{"compound": "oxygen vacancy with 2 incorporated hydrogen atoms near the interface of amorphous Al₂O₃ on amorphous InGaZnO₄", "system": "1.5 Å into the amorphous InGaZnO4 from interface 1", "method": "HISS", "remark": "one site in one model; the glass itself may hold the carrier; the passivant doesn't stay bonded at the defect; includes a wider rearrangement of the stack; the same calculation in HSE06 missed its lab check", "E_t − E_v (+4/+2), a-InGaZnO₄ [eV]": 3.03}
{"compound": "defect complex of an oxygen vacancy and an added chlorine atom near the a-SiO₂/a-InGaZnO₄ heterointerface (model 2)", "system": "1.7 Å into the amorphous SiO2 from interface 1", "method": "DFT-r2SCAN", "remark": "one site in one model; one charge is only metastable; a nearby site is lower; a lower state of another sort isn't counted; the same calculation in HSE06 missed its lab check", "E_t − E_v (+1/0), a-InGaZnO₄ [eV]": 2.67}